S2Se2Sn5Te (space group #160), using the Pb5S2Se2Te cell parameters
functional: r2SCAN
calculated E_g: 0.40 eV

BaSiZn (space group #194), ε_biax = -1.2% in the (10-10) plane
functional: r2SCAN
calculated E_g: 0.00 eV

B3Co2 (space group #194)
functional: HISS
calculated E_g: 0.00 eV

AgGaSc (space group #189)
functional: HSE06
calculated E_g: 0.00 eV